Calculated properties

- w-BN, +1.5% uniaxial strain along [0001]: PBE+D3(BJ) total energy per atom referenced to zero strain 4.014 meV/atom, σ_uniaxial (tensile > 0) 14.82 GPa
- SrZn2P2 (P-3m1): DFT-PBEsol atomic volume 19.9 Å3/atom